Q: What does r²SCAN give for the Y-Pd-Li-Ag compound Y<sub>3</sub>PdLiAg (space group No. 139)?
A: The ρ<sub>calc</sub> is 5.796 g/cc, the ⟨d<sub>NN</sub>⟩ is 3.078 Å, the length of lattice vector a is 5.073 Å, the cell length c is 21.73 Å, the average distance from Ag to its 8 nearest neighbors is 3.156 Å and the average distance from Li to its 8 nearest neighbors is 3.155 Å.

Q: What does PBEsol give for lithium silver gold telluride (Li<sub>4</sub>AgAu<sub>3</sub>Te<sub>4</sub>) (space group No. 12)?
A: The ρ<sub>calc</sub> is 6.889 g/cc, the ⟨d<sub>NN</sub>⟩ is 2.676 Å, the length of lattice vector a is 11.93 Å, the lattice parameter b is 8.310 Å, the cell length c is 7.626 Å and the β angle of the conventional unit cell is 128.0 °.

Q: What does r²SCAN give for Be<sub>6</sub>TeO<sub>5</sub> (space group No. 157)?
A: The ρ<sub>calc</sub> is 3.988 g/cc, the ⟨d<sub>NN</sub>⟩ is 1.735 Å, the length of lattice vector a is 5.221 Å, the cell length c is 4.615 Å, the average distance from O to its 4 nearest neighbors is 1.747 Å and the average distance from Te to its 4 nearest neighbors is 2.356 Å.

Q: What does PBEsol give for the Mn-Fe-Co-Al compound Mn<sub>2</sub>FeCoAl<sub>8</sub> (space group No. 139)?
A: The ρ<sub>calc</sub> is 4.777 g/cc, the ⟨d<sub>NN</sub>⟩ is 2.489 Å, the length of lattice vector a is 4.247 Å, the cell length c is 16.98 Å, the average distance from Fe to its 8 nearest neighbors is 2.485 Å and the average distance from Co to its 8 nearest neighbors is 2.485 Å.

Q: What does r²SCAN give for lutetium silver carbide (Lu<sub>2</sub>AgC) (space group No. 166)?
A: The ρ<sub>calc</sub> is 10.14 g/cc, the ⟨d<sub>NN</sub>⟩ is 2.571 Å, the length of lattice vector a is 3.541 Å, the cell length c is 21.24 Å and the ⟨d⟩ from the Lu site to its 3 NNs is 2.412 Å.

Task: estimate the r²SCAN result for rhodium copper indium boride (Rh<sub>2</sub>CuInB) (space group No. 123).
Answer: ρ<sub>calc</sub> 9.723 g/cc, ⟨d<sub>NN</sub>⟩ 2.196 Å, length of lattice vector a 4.102 Å, cell length c 4.008 Å and ⟨d⟩ from the Cu site to its 2 NNs 2.004 Å

In experiments on KF (carobbiite, Fm-3m), the density is 2.48 g/cm³.
Task: estimate the PBEsol result for KF (potassium fluoride) (space group No. 194).
Answer: ρ<sub>calc</sub> 2.120 g/cc, ⟨d<sub>NN</sub>⟩ 2.580 Å, length of lattice vector a 4.468 Å, cell length c 5.265 Å and ⟨d⟩ from the K site to its 5 NNs 2.601 Å

Q: What does r²SCAN give for Hg<sub>2</sub>Ag<sub>2</sub>P<sub>2</sub>Se<sub>3</sub>S<sub>5</sub> (space group No. 1)?
A: The ρ<sub>calc</sub> is 5.425 g/cc, the ⟨d<sub>NN</sub>⟩ is 2.241 Å, the length of lattice vector a is 6.453 Å, the lattice parameter b is 6.580 Å, the cell length c is 7.758 Å and the average distance between each S atom and its closest neighbour is 2.055 Å.

Task: estimate the r²SCAN result for AuK$_{4}$RbP$_{2}$ (space group #166).
Answer: ρ<sub>calc</sub> 3.400 g/cc, ⟨d<sub>NN</sub>⟩ 3.016 Å, length of lattice vector a 5.632 Å, cell length c 26.72 Å and d<sub>avg</sub> (P site to first-shell neighbours) 2.399 Å

Task: estimate the r²SCAN result for cadmium indium bismuth selenide (CdInBiSe) (space group No. 160).
Answer: ρ<sub>calc</sub> 6.333 g/cc, ⟨d<sub>NN</sub>⟩ 2.738 Å, length of lattice vector a 4.591 Å, cell length c 22.20 Å and ⟨d⟩ from the Bi site to its 4 NNs 2.858 Å

Q: What does r²SCAN give for Mg2STe (space group P3m1)?
A: The ρ<sub>calc</sub> is 3.117 g/cc, the ⟨d<sub>NN</sub>⟩ is 2.537 Å, the length of lattice vector a is 4.286 Å, the cell length c is 6.974 Å and the minimum nearest-neighbour distance for Mg is 2.441 Å.

Q: What does r²SCAN give for scandium zinc germanide (Sc<sub>3</sub>Zn<sub>2</sub>Ge) (space group No. 164)?
A: The ρ<sub>calc</sub> is 5.101 g/cc, the ⟨d<sub>NN</sub>⟩ is 2.785 Å, the length of lattice vector a is 4.685 Å, the cell length c is 5.793 Å and the ⟨d⟩ from the Ge site to its 8 NNs is 2.862 Å.

Q: What does r²SCAN give for the Nb-Mo compound NbMo<sub>2</sub> (space group No. 227)?
A: The ρ<sub>calc</sub> is 9.223 g/cc, the ⟨d<sub>NN</sub>⟩ is 2.778 Å, the length of lattice vector a is 7.430 Å and the ⟨d⟩ from the Mo site to its 6 NNs is 2.627 Å.

Q: What does r²SCAN give for NbSi<sub>3</sub>C<sub>3</sub>Sn (space group No. 6)?
A: The ρ<sub>calc</sub> is 4.936 g/cc, the ⟨d<sub>NN</sub>⟩ is 1.962 Å, the length of lattice vector a is 5.451 Å, the lattice parameter b is 3.094 Å, the cell length c is 6.800 Å and the β angle of the conventional unit cell is 103.2 °.

Task: estimate the r²SCAN result for RbTaN2 (space group R-3m).
Answer: ρ<sub>calc</sub> 8.361 g/cc, ⟨d<sub>NN</sub>⟩ 2.323 Å, length of lattice vector a 3.185 Å, cell length c 19.97 Å and ⟨d⟩ from the Rb site to its 6 NNs 2.914 Å

Task: estimate the r²SCAN result for Al<sub>4</sub>AsSbBi<sub>2</sub> (space group No. 10).
Answer: ρ<sub>calc</sub> 6.403 g/cc, ⟨d<sub>NN</sub>⟩ 2.777 Å, length of lattice vector a 6.876 Å, lattice parameter b 3.947 Å, cell length c 7.274 Å and β angle of the conventional unit cell 108.3 °